DFT results

## one CO molecule on free-standing monolayer h-BN with a ten-atom hole (two fused rings) whose 8 rim atoms each carry one H, the relaxed defect's two sides differ, and one is called the upper
transition-state theory on r2SCAN+rVV10 results
remark: not checked against measurements; rough, by a factor of ten or more; no tunnelling
log₁₀ of the per-pore translocation rate in s⁻¹ from gas at 25 °C and 1 bar: 2.5
log10 of the pre-exponential factor in s⁻¹ for permeation per pore from the gas at 1 bar and 25 °C: 5.4
log₁₀ of the per-pore translocation rate in s⁻¹ from gas at 400 °C and 1 bar: 4.6
log10 of the pre-exponential factor in s⁻¹ for permeation per pore from the gas at 1 bar and 400 °C: 5.9

## isolated NH3 molecule on unsupported graphene with a V_6 pore (one hexagon removed) lined by 6 O atoms in place of C
transition-state theory on HSE06-D3(BJ) on r2SCAN+rVV10 geometries results
remark: not checked against measurements; rough, by a factor of ten or more; no tunnelling
log₁₀ of the per-pore translocation rate in s⁻¹ from gas at 25 °C and 1 bar: -0.8
log₁₀ of the per-pore translocation rate in s⁻¹ from gas at 400 °C and 1 bar: 2.8